First-principles data

rev-vdW-DF2 gives ordered Mg0.5Zn0.5Cl2 (space group P-4m2, #115) (+2% uniaxial deformation along [110]) a volume of 25.0 Å^3/atom.
DFT-LDA predicts that B3N2As (space group P3m1) has an average DOS within approximately ±0.2 eV of the Fermi level of 0.101 states/eV per atom.
DFT (PBE) predicts that In2Ag4Cl5Br (space group P3m1) (+2% biaxial strain in the (10-10) plane) has a calculated smallest valence-to-conduction band gap at the same k-point of 1.365 eV.
DFT-LDA predicts that rock-salt TaC (space group Fm-3m, #225) (remark: without LO-TO splitting) has a highest phonon wavenumber at q = 0 (without LO–TO splitting) of 569 cm⁻¹.
PET-OMat-S (machine-learned potential) predicts that CuZr (space group Cm) has a ΔHf of -0.14 eV per atom.
DFT (PBE) gives In1 O3 Pb1 (space group Pm-3m, #221) (remark: doubtful) an average DOS within approximately ±0.4 eV of the Fermi level of 0.725 states/eV per atom.
rev-vdW-DF2 gives ordered Sn0.25Ge0.375Si0.375 (space group P3m1, #156) (under 8 GPa) a volume of 22.6 Å^3/atom.
EAM (force field) gives Fe1 Ni2 Pt3 (space group Pmmm, #47) a VRH shear modulus G of 55.95 GPa and a VRH Young's modulus of 154.3 GPa.